DFT results

Crystal	Space group	System	Theory	Remark	Result
cubic magnesium indium oxide MgIn3O	No. 221	-	HSE06	-	E_form -0.1 eV atom⁻¹
tetragonal Ti-Nb-Mo-Cu compound TiNbMoCu5	No. 123	-	HSE06	without LO-TO splitting	ω_max(Γ) 258 cm-1
rhombohedral ordered Sc0.6Al0.4N	No. 166	(0001) plane strained biaxially by +3%, remaining dimensions unchanged	r²SCAN	-	strain energy per atom 31.99 meV atom⁻¹; average in-plane normal stress (+ tensile, − compressive) 15.82 GPa
zinc-blende ZnS	No. 216	uniaxial strain ε = +2% along [001]	PBEsol+U+D3(BJ)-ATM	-	strain energy per atom 1.379 meV atom⁻¹; uniaxial normal stress (compression negative) 1.190 GPa
monoclinic cesium sodium indium bromide Cs2NaInBr4	No. 10	-	r²SCAN	-	lowest Γ-point phonon frequency excluding acoustic modes (imaginary reported as negative) 16.68 cm-1; ⟨ε∞⟩ 3.079; zero-frequency electronic refractive index (directional average) 1.755
orthorhombic Zr-Ru-Ni-Zn compound ZrRuNiZn	No. 47	-	optPBE-vdW	-	V/N 15 A^3/atom
orthorhombic Ru-Cu-Al compound Ru2CuAl3	No. 65	-	HSE06	-	lowest Γ-point phonon frequency excluding acoustic modes (imaginary reported as negative) 147.8 cm-1
rhombohedral barium gold arsenide Ba2AuAs	No. 166	-	PBEsol on HSE06 bands + SOC	-	electron mobility (directional average, 300 K) 140.2 cm²/(V s); in-plane (basal) electron mobility at 300 K 128.5 cm²/(V s); 300 K electron mobility along the crystallographic c-axis 163.5 cm²/(V s)
tetragonal Ca-Mg-Zn-Al compound CaMgZn2Al	No. 119	under biaxial strain of -0.75% in the (001) plane	LDA	-	density of states within about 0.2 eV of the Fermi energy 0.504 states/eV per atom
rhombohedral hafnium vanadium sulfide HfV3S6	No. 148	-	PBEsol	-	C44 48.46 GPa; highest Gamma-point phonon wavenumber of the calculated cell 432.8 cm-1; VRH Poisson's ratio 0.234; longitudinal wave velocity of the polycrystalline aggregate 4.879 km s⁻¹; transverse wave speed cT in a polycrystalline solid 2.875 km s⁻¹; Debye temperature from elastic constants 359.9 K
tetragonal Ni-Cu compound NiCu	No. 141	-	LDA	doubtful: it includes the strain energy of another functional's geometry	E_form 0.0 eV atom⁻¹
orthorhombic Ta-W-Ru compound TaW3Ru2	No. 35	-	r2SCAN+SOC	-	V/N 16 A^3/atom
orthorhombic yttrium ruthenium silicide YRu2Si2	No. 69	-	HISS	-	theoretical bandgap 0.0 eV
Nb5Mo3	Cmmm	-	PBEsol	-	B0 218 GPa
orthorhombic hafnium palladium silicide Hf2PdSi2	No. 71	3 GPa	r²SCAN	-	lowest Γ-point phonon frequency excluding acoustic modes (imaginary reported as negative) 121.8 cm-1
orthorhombic Cd2Hg2SSe2Te	No. 38	-	PBEsol	-	B0 50 GPa